Simulation summary

scalar-relativistic r²SCAN run on two-atom system of uncharged Se and Ru in free space, lowest electronic state found, positive when Ru carries the partial positive charge finished: net electric dipole at a pair distance of 0.3 Å = -0.66 D, net electric dipole at a pair distance of 0.35 Å = -1.97 D, net electric dipole at a pair distance of 0.4 Å = -0.93 D, net electric dipole at a pair distance of 0.45 Å = 2.22 D, net electric dipole at a pair distance of 0.5 Å = -2.30 D, net electric dipole at a pair distance of 0.6 Å = -2.18 D
ωB97M-V without VV10//ωB97X-D3(BJ) run on gaseous C2F5Cl, name: chloropentafluoroethane finished: electric dipole moment = 0.59 D, α_iso (static, electronic) = 6.70 Å³